HSE gives Ba substituting for Cs in Cs2MoCl4Br2 (I4/mmm) (1 in 8) (remark: doubtful: the run may have ended in a false, metastable or unconverged electronic or spin state) a calculated max. energy gap near E_F of 1.283 eV, a calculated ε(lowest unoccupied) − ε(highest occupied) of 1.283 eV and a largest single-site spin moment (m_max) of 1.933 μ_B.

HSE gives the HfP2Sb2Zr3(11-20) surface (P3m1) (3.8 Å film) a calculated bandgap energy of 0.00 eV.

AM05 gives the V_Al^{×} defect (site 2 of 2) in AlAs2B (R3m) (72-atom cell, from the pure elements) (remark: doubtful: it includes the strain energy of another functional's geometry) an E_form of 1.00 eV.

GGA-PBEsol predicts that the (110) surface of CaMg2Y3 (P4/mmm) (10.6 Å film) has an electronic DOS in a window of about ±0.2 eV centered on the Fermi energy of 1.478 states/eV per atom.

r²SCAN+SOC predicts that the LuPb2(100) surface (I4/mmm) (9.6 Å film) has a workfunction of 3.86 eV.

MS1 predicts that the PdTa2(001) surface (P4/nmm) (9.3 Å film) has an electronic DOS in a window of about ±0.2 eV centered on the Fermi energy of 1.162 states/eV per atom.

MACE-MPA-0 (machine-learned potential) gives the Zn_Pd defect in L12 FePd3 (Pm-3m) (1 in 24) a substitution energy E_sub of -0.65 eV.

vdW-DF-cx predicts that the Bi_Te defect (site 1 of 3) in a sheet of Pt4S2Se3Te3 (1 in 6) (remark: doubtful) has a workfunction of 4.60 eV.

r²SCAN gives the Cu2La2Mg(101) surface (P4/mbm) (7.0 Å film) a mean distance to the closest neighbouring atom of 2.765 Å, a slab thickness d between the centres of the outermost atoms of 5.978 Å and a shortest interatomic distance of 2.498 Å.

mBEEF predicts that LaMg8 (I4/mmm) has an electronic DOS in a window of about ±0.2 eV centered on the Fermi energy of 0.383 states/eV per atom.

HSE gives As3Ga3Y10 (P-62m) an electronic DOS in a window of about ±0.4 eV centered on the Fermi energy of 0.453 states/eV per atom, a G_VRH of 51.52 GPa, a polycrystalline Young's modulus (Hill) of 124.3 GPa, an elastic constant C11 of 161.6 GPa, an elastic constant C12 of 42.12 GPa and an elastic constant C13 of 30.42 GPa.

SevenNet-0 (machine-learned potential) gives Co7Ge8Ir (R3) a volume per atom of 12.9 Å3/atom.

r²SCAN predicts that the As2LaMg2(11-20) surface (P-3m1) (10.9 Å film) has an electronic DOS in a window of about ±0.2 eV centered on the Fermi energy of 0.398 states/eV per atom.

HISS gives the (110) surface of Fe3Co2Ni (P4mm) (5.2 Å film) (remark: doubtful: it includes the strain energy of another functional's geometry) a γ_surf of 1.35 J/m^2.

SG4 gives Rb2CdSn (Cmcm) a volume per atom of 40.6 Å3/atom.

HISS gives the Ga_Ge defect (next to 4 Si) in Ge2Si7Sn3 (Cm) (1 in 6) an electronic DOS in a window of about ±0.4 eV centered on the Fermi energy of 0.050 states/eV per atom.

HSE gives the V_Cr^{×} defect in KCrO2 (potassium chromite) (P6_3/mmc) (32-atom cell) (remark: not the ground state) a calculated max. energy gap near E_F of 0.758 eV, a calculated ε(lowest unoccupied) − ε(highest occupied) of 0.310 eV, a net spin magnetisation per cell of 18 μ_B and a largest single-site spin moment (m_max) of 2.652 μ_B.

r²SCAN predicts that the Cu2InLaO4(11-20) surface (P-3m1) (9.0 Å film) has an electron affinity of 3.19 eV.

r²SCAN predicts that the N_i^{×} defect in GaInN2Sc4 (P-6m2) (32-atom cell, from the pure elements) has an E_form of -0.93 eV.

GGA-PBEsol predicts that Cu substituting for Zn (site 1 of 2) in Mg2CdZn2O5 (Imm2) (1 in 10) has a substitution energy E_sub of 2.62 eV.

GGA-PBEsol gives MgRbSb (P4/nmm) (remark: doubtful) a mean high-frequency relative permittivity of 7.840 and a mean long-wavelength refractive index of 2.800.

PET-OMAD-S (machine-learned potential) predicts that Hg3Y (P6_3/mmc) has a formation energy from the elements of -0.49 eV per atom.

r²SCAN gives the Ga_Ge defect in L21 Co2GeMn (1 in 8) a substitution energy E_sub of 0.10 eV.

r²SCAN gives the H_i^{×} defect in Ba3Nb4O12 (Im-3m) (38-atom cell) (remark: doubtful: the k-mesh, or the interpolation on it, may be too coarse) an electronic DOS in a window of about ±0.4 eV centered on the Fermi energy of 0.206 states/eV per atom.

r²SCAN gives Na2PtSe2 (Cmc2_1) a lattice parameter a of 3.709 Å, a length of lattice vector b of 10.74 Å and a lattice constant c of 11.31 Å.

GGA-PBEsol predicts that a neutral B vacancy (next to 3 N) in B5N3P2 (Imm2) (70-atom cell) (remark: doubtful: the cell isn't fully relaxed) has a calculated ε(lowest unoccupied) − ε(highest occupied) of 0.000 eV.

r²SCAN+D3(BJ) gives a two-dimensional (2D) nanosheet of S6SnTiV (R3) (2 layers) (remark: doubtful: the cells may differ in a second way, such as a distortion that only some of them made, so their differences needn't come from the stated change) a workfunction of 5.91 eV.

revPBE0 gives the S_Te defect in stannite CdCu2SnTe4 (12.5% S) a calculated ε(lowest unoccupied) − ε(highest occupied) of 1.138 eV.

r²SCAN predicts that body-centered tetragonal gallium has a lattice parameter a of 2.810 Å, a lattice constant c of 4.520 Å, a volumetric mass density of 6.489 g/cc, a mean distance to the closest neighbouring atom of 2.810 Å and a shortest interatomic distance of 2.810 Å. Experimentally, Ga (Cmce) has a density of 5.904 g/cm³ (near STP).

HSE predicts that a (110)-cut slab of InPdPtY (about 12 Å thick) has a calculated bandgap energy of 0.00 eV.

WC predicts that the V_Cl^{×} defect (1-fold site) in Cl2Li (P-1) (24-atom cell) has a net spin magnetisation per cell of 1 μ_B and a largest single-site spin moment (m_max) of 0.455 μ_B.

SevenNet-0+D3(BJ) (machine-learned potential) gives the (010) surface of K2Ti2O5 (potassium dititanate) (C2/m) (3.8 Å film) a γ_surf of 0.68 J/m^2.